Calculated properties

copper sulphate, nanosheet
functional: hybrid DFT (HSE06)
E_vac − E_VBM: 9.07 eV

(100) CoNi3Al3 surface (#44), slab thickness = 5.3 Å
functional: hybrid DFT (HSE06)
remark: doubtful: the cells may be in different spin or electronic states, so their differences needn't come from the stated change
WF: 4.11 eV

(001) WCr surface (#129), slab thickness = 18.0 Å
functional: DFT (r2SCAN)
average nearest-neighbor distance ⟨dNN⟩: 2.553 Å
slab thickness between the outermost nuclei: 16.13 Å
minimum nearest-neighbour distance: 2.507 Å

(001) Pd8AuSn2 surface (#12), slab thickness = 12.1 Å
functional: hybrid DFT (HSE06)
remark: doubtful: it includes the strain energy of another functional's geometry
γ_surf: 1.34 J/m^2